Calculations on copper on the manganese site (CuMn) in full-Heusler Co2MnGa (1 in 8) with PBEsol+DMFT yield a highest long-lived on-site d-electron moment in the paramagnetic (PM) phase of 3.277 μ_B and a largest unscreened (instantaneous) d-shell local moment of 3.492 μ_B.